Q: What does DFT (PBEsol) give for adsorbed atomic N on the (110) surface of RuAl [Pm-3m] (unreconstructed, with the step along [1-11], on the vicinal (5 4 -1) surface with terraces 10.9 Å wide, one N per 10.3 Å of step, with N at the step, bonded to 1 Ru of the step's edge) (remark: not checked against measurements; on a coarse k-mesh; may be a saddle)?
A: The E − E(most stable step site) is 1.50 eV.